DFT results

Task: estimate the r2SCAN on r2SCAN+rVV10 geometries result for a C atom (bonded to 3 H and Al) of intact adsorbed AlHMe2 on hydroxylated monoclinic HfO2(-111), with 2.3 terminal OH and 2.3 bridging OH per nm² (coverage 0.76 per nm²) (remark: a bond of the surface opens).
Answer: Bader charge on C in the ground state -0.60 e, C Bader charge (core-hole state, incl. hole charge) -1.30 e and Bader electrons gained by the adsorbate upon core-hole creation (overestimates the charge transfer) 0.16